Formula  Symmetry  Theory  Result
La2RhIr4Ge3  #115  DFT (r2SCAN)  La-5d N(E_F) per eV per La atom 0.39; La-4f N(E_F) per eV per La atom 0.058; Rh-4d N(E_F) per eV per Rh atom 1.06; Ir-5d N(E_F) per eV per Ir atom 0.33; Ge-4s N(E_F) per eV per Ge atom 0.062; Ge-4p N(E_F) per eV per Ge atom 0.22
TiVO4  #20  r²SCAN+U  effective hole mass along the crystallographic c axis 0.78 m0; hole effective mass along [100] 1.4 m0; b-axis hole effective mass 4.1 m0
Hf6GeBi2  #189  DFT (r2SCAN)  real part of the dielectric function at 633 nm 6.4; imaginary part of the dielectric constant at a wavelength of 633 nm 30
Ca3BiP  P21/m  r²SCAN shifted to the HSE06 gap+SOC  theoretical absorption threshold measured from the band-gap energy 0.27 eV; photon energy hν at the 10 per micron onset of direct absorption 1.83 eV; direct contribution to the absorption coefficient at 589 nm 19 per μm; maximum theoretical PV efficiency for a 0.5-micrometer-thick absorber (direct absorption only) 19.2 %